With RPBE on rescaled r²SCAN geometries, we obtain for a suspended (101)-oriented film, 1.12 nm in thickness, of copper dialuminide (CuAl$_{2}$) in I4/mcm (slab of 18 atomic layers cleaved to leave Al 0.34 Å above the underlying Cu plane on each face, upper face carrying an ordered array of 4.3 F adatoms per nm²) a density of states at the Fermi level (per atom of the conductor) of 0.331 states/(eV atom).

With r2SCAN meta-GGA, we obtain for an In atom (bonded to 6 O; 2.03 Å from the defect) at an O vacancy (charge +2; the missing O was bonded to 2 In and 1 Ga; nearest metals In at 2.0 Å, In at 2.3 Å, Ga at 2.5 Å, In at 3.1 Å and In at 3.4 Å) in amorphous indium gallium zinc oxide with an atomic ratio of In:Ga:Zn = 2:1:1 (remark: not checked against measurements; a learned potential made the glass; includes a lasting rearrangement of the glass; without the cell's charged background, about 0.2 eV higher per unit of positive charge; with the core hole its sign may differ) an initial-state In 1s binding-energy shift (relative to its element's mean in the defect-free film) of 0.28 eV and an initial-state In 1s binding-energy shift (relative to the same atom without the defect) of 0.40 eV.

Calculations on a free-standing 0.76 nm thick (111) film of CoSi in P213 (12 atomic layers, unlike faces with the top one Co-terminated and cut 0.71 Å above the next Si layer, with 3 F atoms/nm² adsorbed in an ordered layer on the top face) with PBEsol on rescaled r²SCAN geometries (remark: functionals differ widely on its moments) yield a density of states at the Fermi level (per atom of the conductor) of 0.723 states/(eV atom).

Calculations on a near-interface Si dangling-bond defect backed by one N and two C at nitrided SiO$_{2}$ on 4H-SiC(11-20) (0.6 Å into the 4H-SiC from interface 1, total charge 0, reaction: Si-H + NH3 → Si-NH2 + H2) with HSE06 hybrid DFT (remark: one path at one site in one model; the bonds that change differ from those named; not checked against measurements) yield an energy of the transition state relative to the neutral passivated site alone and NH3 in the gas of 1.76 eV.

Calculations on an O atom (bonded to 2 In and 2 Ga; to 1 In and 2 Ga without the defect; 3.68 Å from the defect) at an O vacancy (charge +2; the missing O was bonded to 2 Ga and 1 Zn; nearest metals Ga at 2.0 Å, Zn at 2.1 Å, Zn at 2.7 Å, Ga at 3.2 Å and Ga at 3.2 Å) in amorphous indium gallium zinc oxide with an atomic ratio of In:Ga:Zn = 2:3:1 with HSE06 on r²SCAN geometries (remark: such values missed their lab check; a learned potential made the glass; includes a lasting rearrangement of the glass) yield a quadrupole coupling C_Q of ¹⁷O of -3.17 MHz.

Calculations on N on O's site next to P on Si's site in ZrSiO4 in I41/amd (charge +1, spin 1/2, about Cs symmetry, nucleus: O with 1 P at 1.54 Å and 2 Zr at 2.20 to 2.42 Å, 2.43 Å from the atom with the most spin) with r²SCAN on HSE06 geometries yield a quadrupole coupling eQVzz/h of ¹⁷O of -5.07 MHz and a net spin on the atom (in its Voronoi cell) of 0.022 electrons.

Calculations on tungsten diffusing by the vacancy mechanism in Ru$_{2}$Al$_{3}$ in I4/mmm (on the Ru sublattice, in a pair with one Ru vacancy) with PBEsol on r²SCAN geometries (remark: not checked against measurements) yield a solute-vacancy binding energy (positive if they attract) of 0.24 eV.

Calculations on iron diffusing by the vacancy mechanism in platinum dialuminide (PtAl$_{2}$) in Fm-3m (substitutional on the Al site, paired with an Al vacancy, chemical potentials limited by the elemental phases or spontaneous vacancy formation, competing compounds neglected) with PBEsol on r²SCAN geometries (remark: the same calculation in r2SCAN missed its lab check; diffusion in real samples may be far faster) yield an activation energy of diffusion with equilibrium vacancies (Pt-rich) of 2.15 eV and an activation energy of diffusion with equilibrium vacancies (Al-rich) of 3.45 eV.